{"formula": "the aqueous oxidation of the Si-Si bond of Si(OH)3-SiH3 (a cluster model of silicon) by H2O2", "case": "4 further explicit waters, etchant at 1 mol/L, multistep oxidation", "xc": "ωB97M-V/C-PCM//B3LYP-D4", "remark": "this method missed its lab check", "reactant-complex free energy at 25 °C, referenced to the free reactants [kJ mol⁻¹]": 12.7, "ΔG of the adduct intermediate with respect to the separate reactants at 25 °C [kJ mol⁻¹]": 76.2, "Gibbs free energy of TS2 (Si–O bond formation, Si–Si and O–O bond cleavage, 2 H transfers) relative to the separated reactants at 25 °C [kJ mol⁻¹]": 98.3, "relative Gibbs energy of the post-reaction complex (25 °C, separated reactants as zero) [kJ mol⁻¹]": -545.2}
{"formula": "Ge-Si hydrolysis step in acidic wet etching of SiGe (modeled by the Ge(SiH3)(OH)2-SiH3 cluster) with aqueous H3O⁺", "case": "1 M etchant, +3 explicit H2O, direct reaction, no adduct formed", "xc": "ωB97M-V/SMD//B3LYP-D4", "remark": "this method missed its lab check; probably too high, as the hydronium must stay beside the bond", "reactant-complex free energy at 25 °C, referenced to the free reactants [kJ mol⁻¹]": 20.4, "ΔG‡ relative to separated reactants (Ge–O forming, Ge–Si breaking, 3 H transfers, 25 °C) [kJ mol⁻¹]": 193.7, "relative Gibbs energy of the post-reaction complex (25 °C, separated reactants as zero) [kJ mol⁻¹]": -0.1}
{"formula": "Si–H bond cleavage by aqueous HF in Si(OSiH3)3-H (a cluster model of the native oxide on Si)", "case": "associative pathway, 3 additional explicit waters, etchant concentration 1 mol/L", "xc": "DLPNO-CCSD(T)/CBS//B3LYP-D4 plus ωB97M-V/SMD solvation", "remark": "this method missed its lab check", "reactant-complex free energy at 25 °C, referenced to the free reactants [kJ mol⁻¹]": 37.9, "relative Gibbs energy of TS1 (Si-F bond forming and H transfer, 25 °C, separated reactants taken as zero) [kJ mol⁻¹]": 75.1, "ΔG of the adduct intermediate with respect to the separate reactants at 25 °C [kJ mol⁻¹]": 65.6, "G(TS2) − G(separated reactants) for Si–H cleavage with 2 H transfers at 25 °C [kJ mol⁻¹]": 95.3, "relative Gibbs energy of the post-reaction complex (25 °C, separated reactants as zero) [kJ mol⁻¹]": -71.5}
{"formula": "Si–H bond scission by HF(aq) in the Si(GeH3)(OH)2–H cluster model of SiGe", "case": "associative pathway, 3 additional explicit waters, etchant concentration 1 mol/L", "xc": "r2SCAN-D4/SMD//B3LYP-D4", "remark": "this method missed its lab check", "reactant-complex free energy at 25 °C, referenced to the free reactants [kJ mol⁻¹]": 13.4, "ΔG(separated reactants → TS1) for Si-F formation with 2 H transfers at 25 °C [kJ mol⁻¹]": 42.7, "ΔG of the adduct intermediate with respect to the separate reactants at 25 °C [kJ mol⁻¹]": 41.3, "free energy of the second transition state (Si–H bond breaking and hydrogen transfer) with respect to the isolated reactants at 25 °C [kJ mol⁻¹]": 46.0, "relative Gibbs energy of the post-reaction complex (25 °C, separated reactants as zero) [kJ mol⁻¹]": -92.9}